Computed values

When N18 Ta17 V1 (R3m) is calculated with PBEsol+DMFT, the largest screened d-shell local moment in the paramagnetic phase is 0.000 μB and the highest instantaneous on-site magnetic moment of the d electrons is 1.648 μB.